ScNbSi [I4/mmm] was studied in DFT (r2SCAN), where its maximum atomic magnetic moment μ_max equals 0.19 μ_B, its μ_0M_s equals 0.00 T, its magnitude of the spin polarisation P at the Fermi energy equals 0.00 % and its energy advantage of parallel spin alignment over the best alternative arrangement equals -4.5 meV per magnetic atom.
Within DFT (r2SCAN), Cs3Ti8O16 [#12] (remark: the magnetic order is undecided) is found to have a maximum atomic magnetic moment μ_max of 0.32 μ_B, a μ_0M_s of 0.09 T, a magnitude of the spin polarisation P at the Fermi energy of 100 % and an energy advantage of parallel spin alignment over the best alternative arrangement of 0.0 meV per magnetic atom.